## W2Mo9 (space group C2/m)
DFT-r2SCAN results
Re(ε) at 633 nm: 4.1
absorptive part ε_2 of the complex permittivity for 633 nm light: 31